formula & space group & theory & remark & energy of mixing ΔE_mix (reference states: Sc2AsSe and Sc2PSe, both in space group R-3m) [meV per atom] \\
\hline
Sc4AsPSe2 & P2/m & r²SCAN+D3(BJ) & doubtful: it includes the strain energy of another functional's geometry & 2.110 \\